With DFT-PBEsol, we obtain for WRuO₅ (I4mm, #107) a lattice constant a of 5.212 Å, a cell parameter along the c axis of 8.657 Å, a calculated density of 5.153 g/cc and an average distance from each atom to its closest neighbor of 1.846 Å.
With DFT-r2SCAN, we obtain for ZrSrO₂S (P4mm, #99) a lattice constant a of 3.993 Å, a cell parameter along the c axis of 5.813 Å, a calculated density of 4.351 g/cc and an average distance from each atom to its closest neighbor of 2.249 Å.
As measured, Mn2PrGe2 (I4/mmm) has a = 4.117, c = 10.902 Å (ThCr2Si2 type, powder, X-ray diffraction). Calculations on Mn₂PrGe₂ (I4/mmm, #139) with DFT-PBEsol (remark: doubtful: the run may have ended in a false, metastable or unconverged electronic or spin state) yield a lattice constant a of 3.912 Å and a cell parameter along the c axis of 10.89 Å.
Calculations on CuAuCs₄As₂ (C2/m, #12) (+0.75% uniaxial strain along [100]) with DFT-r2SCAN yield a lattice constant a of 7.853 Å, a unit cell dimension b of 11.19 Å, a cell parameter along the c axis of 6.536 Å, a calculated density of 5.449 g/cc, an average distance from each atom to its closest neighbor of 3.015 Å and a d_min(As–first shell) of 2.327 Å.
Calculations on BiLu₂SbO₆ (R3, #146) (+1% biaxial strain in the (0001) plane) with DFT-PBEsol yield a lattice constant a of 6.024 Å, a calculated density of 8.249 g/cc, an average distance from each atom to its closest neighbor of 2.109 Å, a d_min(Sb–first shell) of 2.051 Å and a longest Sb bond length in the first coordination shell of 2.051 Å.
With DFT-r2SCAN, we obtain for Hf₆N₂O (P3̄1m, #162) (at 5 GPa) a lattice constant a of 5.528 Å, a cell parameter along the c axis of 5.068 Å, a calculated density of 13.80 g/cc, an average distance from each atom to its closest neighbor of 2.226 Å, a d_min(Hf–first shell) of 2.223 Å and a longest Hf bond length in the first coordination shell of 2.256 Å.
Calculations on Ga₆InAs₅Sb₂ (Imm2, #44) (-1% biaxial strain in the (001) plane) with DFT-r2SCAN yield a lattice constant a of 4.102 Å, a unit cell dimension b of 4.110 Å, a cell parameter along the c axis of 41.40 Å, a calculated density of 5.478 g/cc, an average distance from each atom to its closest neighbor of 2.511 Å and a d_min(As–first shell) of 2.470 Å.
With DFT-r2SCAN, we obtain for Ti2In2N (R-3m) a lattice constant a of 3.131 Å, a cell parameter along the c axis of 29.06 Å, a calculated density of 6.852 g/cc and an average distance from each atom to its closest neighbor of 2.395 Å.
With DFT-r2SCAN, we obtain for Mg2NiCu (P4/mmm) a lattice constant a of 3.037 Å, a cell parameter along the c axis of 6.258 Å, a calculated density of 4.915 g/cc and an average distance from each atom to its closest neighbor of 2.640 Å.
With DFT-r2SCAN, we obtain for SnSi₇ (I4̄2m, #121) (-3% biaxial strain in the (001) plane) a lattice constant a of 5.410 Å, a cell parameter along the c axis of 11.38 Å, a calculated density of 3.143 g/cc, an average distance from each atom to its closest neighbor of 2.356 Å, a d_min(Sn–first shell) of 2.531 Å and a longest Sn bond length in the first coordination shell of 2.531 Å.
Calculations on Al₃Ga₂InSb₆ (P3m1, #156) (at 3 GPa) with DFT-HSE06 yield a lattice constant a of 4.323 Å, a cell parameter along the c axis of 21.23 Å, a calculated density of 5.149 g/cc, an average distance from each atom to its closest neighbor of 2.633 Å, a d_min(Al–first shell) of 2.617 Å and a longest Al bond length in the first coordination shell of 2.640 Å.
With DFT-r2SCAN, we obtain for scheelite lutetium niobate a lattice constant a of 5.134 Å, a cell parameter along the c axis of 10.82 Å, a calculated density of 7.731 g/cc, an average distance from each atom to its closest neighbor of 1.944 Å, a d_min(Lu–first shell) of 2.286 Å and a longest Lu bond length in the first coordination shell of 2.339 Å.
Calculations on RuTe5 (Cmmm) (at 1.5 GPa) with r2SCAN+rVV10 yield a lattice constant a of 4.012 Å, a unit cell dimension b of 13.96 Å, a cell parameter along the c axis of 5.834 Å, a calculated density of 7.513 g/cc, an average distance from each atom to its closest neighbor of 2.804 Å and an average distance from the Ru site to its 6 nearest neighbors of 2.740 Å.
With DFT-PBEsol, we obtain for V2Al2Zn (P-1) a lattice constant a of 3.247 Å, a unit cell dimension b of 4.841 Å, a cell parameter along the c axis of 5.015 Å, a calculated density of 5.230 g/cc, an average distance from each atom to its closest neighbor of 2.559 Å and a mean separation ⟨d⟩ between aluminum and its 12 closest neighbors of 2.761 Å.
Calculations on Mg5PdIn (P4/mmm) with DFT-r2SCAN yield a lattice constant a of 4.551 Å, a cell parameter along the c axis of 7.144 Å, a calculated density of 3.847 g/cc and an average distance from each atom to its closest neighbor of 2.820 Å.
Calculations on NaRb₂AsF₆ (Fm3̄m, #225) with DFT-r2SCAN yield a lattice constant a of 8.629 Å, a calculated density of 3.958 g/cc and an average distance from each atom to its closest neighbor of 2.275 Å.